Simulation summary

We ran GAM on Zn6S5Se in P31m, No. 157 and found that its computed electronic band gap is 2.47 eV.

We ran HSE06 on rhenium at the titanium position in tistarite (titanium(III) oxide) (1 in every 16 substituted) and found that its mean density of states in a window of roughly ±0.4 eV centred on E_F is 0.156 states/eV per atom.

We ran TASK on arsenic at the germanium position (next to 1 Ge and 3 Si) in SiGe in P2_1/m, No. 11 (dopant: As, 12.5%) and found that its computed largest E_g near the Fermi energy is 0.847 eV and its computed energy of the lowest unoccupied state relative to the highest occupied state is 0.000 eV. Experimentally, Si0.5Ge0.5 (alloy, amorphous) has an optical gap of 1.45 eV (film, hydrogenated a-Si,Ge:H, about 50 at.% Ge, glow discharge, Tauc plot).

We ran BEEF-vdW on Nb substituting for Cd in Ag2CdSiS4 in Pmn21 (1 in 4) and found that its total spin moment per cell is 1.075 μ_B and its maximum local spin moment is 0.740 μ_B.